First-principles data

- the gas-phase dissociative electron attachment e⁻ + RuCl3(OH) → RuCl3⁻ + OH: B2GP-PLYP-D3(BJ)//ωB97X-D3(BJ) (remark: not checked against measurements) thermochemical threshold energy at 0 K -0.89 eV
- Bi cluster with 2 atoms on H-covered Si(111), at one H per top Si atom, most stable cluster geometry obtained, surface reaction not included: rev-vdW-DF2 (remark: the same calculation in r2SCAN+rVV10 missed its lab check; rests on an intact structure that is metastable against reacting with the surface) binding energy per atom against isolated adatoms (positive if bound) 1.40 eV, energy to detach one atom as an isolated adatom 2.80 eV
- freestanding (101)-oriented tetragonal Hf0.5Zr0.5O2 (P42/nmc) thin film with a thickness of 5 cation layers, indexed with a = 3.6 Å, b = 3.6 Å, c = 5.2 Å, alternating Hf/Zr layers, coverage of 1 NH3 per 45 Å² surface cell on each side: r2SCAN+rVV10 (remark: not checked against measurements; it may have no barrier to the lower form; sensitive to the arrangement of H; only metastable) mean bond length of NH3 bound to 1 cation (at the face with the lower vacuum level) 2.35 Å, mean Bader charge of NH3 bound to 1 cation (at the face with the lower vacuum level) 0.07 e, mean bond length of O bound to 2 cations (at the face with the lower vacuum level) 2.07 Å, mean Bader charge of O bound to 2 cations (at the face with the lower vacuum level) -1.33 e, mean bond length of O bound to 3 cations (at the face with the lower vacuum level) 2.18 Å, mean Bader charge of O bound to 3 cations (at the face with the lower vacuum level) -1.34 e
- atomic F adsorbed on bare monoclinic HfO2(-111), coverage 0.76 per nm²: r2SCAN+rVV10 deformation energy of the surface 2.26 eV, interaction energy of the deformed adsorbate and surface -5.48 eV, nonlocal dispersion term of the adsorption energy -0.13 eV, zero-point energy change on adsorption 0.05 eV, highest harmonic wavenumber of the adsorbate 462 cm-1
- clean GaAs(001) β2(2×4), reaction Ga(CH3)3(g) → Ga(CH3)2* + CH3* (dissociative adsorption) at the two atoms of one dimer (bare As and bare As), top-layer dimer, 2.55 nm² cell: RPBE//r2SCAN+rVV10 (remark: r2SCAN+rVV10 missed its lab check on barriers; a barrierless path may exist) activation barrier (from the adsorbed state) 1.41 eV, transition-state energy (relative to the separated reactants) 1.60 eV, reverse barrier 1.77 eV, overall barrier (largest rise from any state to a later one) 1.60 eV
- amorphous In2O3, In atom (bonded to 6 O; 3.86 Å from the defect) at an O vacancy (charge +2; the missing O was bonded to 3 In; nearest metals In at 2.1 Å, In at 2.5 Å, In at 3.3 Å, In at 3.4 Å and In at 3.5 Å): r²SCAN (remark: not checked against measurements; a learned potential made the glass; includes a lasting rearrangement of the glass; without the cell's charged background, about 0.2 eV higher per unit of positive charge; with the core hole its sign may differ) initial-state In 1s binding-energy shift (relative to its element's mean in the defect-free film) -0.54 eV, initial-state In 1s binding-energy shift (relative to the same atom without the defect) -0.09 eV
- Ru(C6H6)⁻ formation from gaseous Ru(C6H6)2 by electron-induced dipolar dissociation with loss of C6H6⁺: ωB97M-V//ωB97X-D3(BJ) (remark: not checked against measurements) thermochemical threshold energy at 0 K 10.68 eV
- non-crystalline In-Ga oxide of metal composition In:Ga = 1:1, Ga atom (bonded to 4 O at 1.82 to 1.88 Å), melt-quench model no. 1, without defects: r2SCAN with semicore states (remark: such values missed their lab check; a learned potential made the glass) quadrupole coupling C_Q of ⁷¹Ga 12.6 MHz
- the reaction MoCp(CO)* → Mo(Cp)* + CO* on Mo(110): harmonic transition-state theory on optB88-vdW//rev-vdW-DF2 (remark: the same calculation in rev-vdW-DF2 missed its lab check on barriers) log10 of the backward rate constant in s⁻¹ (300 °C, per site at unit coverages) 9.3
- low-density a-InGaZnO4 (ρ = 5.24 g/cm³), O atom (neighbours Ga at 1.87 Å (which has 4 O), Zn at 1.96 Å (4 O), In at 2.04 Å (5 O)), defect-free, melt-quenched sample 3, broadened by 1 eV, energy scale aligned to the experimental peak of ZnO: LAK with a full core hole on r2SCAN geometries (remark: such values missed their lab check; a learned potential made the glass) peak energy of the O K-edge absorption (5th of 5 peaks) 545.7 eV
- CF3COOH adsorbed on the clean NiSi(010) surface, indexed in the Pnma setting with b shortest, intact molecule, surface coverage 0.89 nm^-2: vdW-DF2 (remark: the thin slab distorts; the surface is metastable, as it has a lower form; at best metastable, as a reacted form is lower in r2SCAN+rVV10) shortest bond from adsorbate O to surface Si 1.72 Å
- vapor-phase oxidative addition (OA) step IrCl(CO)3 + NH3 → IrH(NH2)Cl(CO)3: ωB97M-V//ωB97X-D3(BJ) (remark: this method missed its lab check on transition metals' reaction enthalpies) reaction enthalpy at 298 K 54.4 kJ/mol, Gibbs energy of reaction at 100 °C and 1 bar 109.1 kJ/mol, Gibbs energy of reaction at 200 °C and 1 bar 123.7 kJ/mol, Gibbs energy of reaction at 300 °C and 1 bar 138.1 kJ/mol, Gibbs energy of reaction at 400 °C and 1 bar 152.3 kJ/mol
- polar Pca2₁ phase of HfO2 with 6.25 cat.% Gd and compensating vacancies on 1.56% of O sites, (001) thin film under -2% biaxial strain, one quasirandom Hf30Gd2O63 supercell: r²SCAN (remark: not checked against measurements) mean static permittivity (at fixed strain) 20.4, static permittivity normal to the film (at fixed strain) 22.2, mean optical permittivity 4.68, static permittivity along the long axis a (at fixed strain) 18.0, static permittivity along b (at fixed strain) 21.1, static permittivity along the polar axis c (at fixed strain) 22.2
- gaseous Si(CH2SiMe3)(OMe)3, name: trimethoxy(trimethylsilylmethyl)silane: ωB97M-V//ωB97X-D3(BJ) change in the cation's energy on relaxing from the neutral's geometry (the cation is in loosely held pieces) -1.46 eV
- tantalum disilicide (space group P6_222, no. 180), Si_{i}: r²SCAN (remark: not checked against measurements) effective formation energy (stoichiometric crystal at 300 °C) 4.09 eV
- SiOCH model surface of methylated a-SiO2 (2.8 Si-CH3/nm², 1.4 OH/nm²), reaction O-H* + CoCp2 → O-Co(C5H5)* + CpH (CoCp2 = bis(cyclopentadienyl)cobalt) at a full inhibitor layer of bis(dimethylamino)dimethylsilane (bound by SiMe2(NMe2)2 + H* → SiC4H12N* + C2H7N; 0.7 per nm²), at a gas pressure of 10 Pa, in a 1.45 nm² simulation cell: transition-state theory on rev-vdW-DF2//r2SCAN+rVV10 (remark: not checked against measurements; from a constrained structure, not a true saddle; one patch of a glass that a learned potential made; the slab may have a lower form; with estimated vibrations) log10 of the net rate per site in s⁻¹, ignoring competing reactions (150 °C) -15.2, log10 of the net rate per site in s⁻¹, ignoring competing reactions (250 °C) -12.3, log10 of the net rate per site in s⁻¹, ignoring competing reactions (350 °C) -10.4